Calculated properties

| compound | system | theory | remark | minimum log10 ratio of the uptake rate on Cu(111) to that on SiO2 at 150 °C | minimum log10 ratio of the uptake rate on Cu(111) to that on SiO2 at 250 °C | upper estimate of log10 of the uptake rate on Cu(111) relative to SiO2 at 150 °C | upper estimate of log10 of the uptake rate on Cu(111) relative to SiO2 at 250 °C |
|---|---|---|---|---|---|---|---|
| bare Cu(111) versus amorphous SiO2 with 4.1 OH per nm² | initial uptake of methoxo(methyl)bis(methylcyclopentadienyl)hafnium after the inhibitor butanethiol (100 Pa; a full layer wherever it stays), precursor at 10 Pa | transition-state theory on r2SCAN+rVV10 (no better than guessing on published processes) | this method missed its lab check on sticking probabilities; first steps on ideal surfaces, not a film's selectivity; one patch of a glass that a learned potential made; the limits are for a further step that takes 1 s or no time; the reference surface relaxed to a lower form; the slab has a lower form; this approach missed its lab check on selectivity; uptake on Cu(111) is rough | -48.3 | -42.0 | -31.1 | -25.8 |